Simulation summary

r2SCAN gives Mg2Pb2SnSe2Te3 (Imm2) (remark: doubtful: the cell and its end members may not have kept one structure) a mixing energy relative to Pb3Mg2Se2Te3 and Sn3Mg2Se2Te3 in the Immm structure of 1.442 meV atom⁻¹.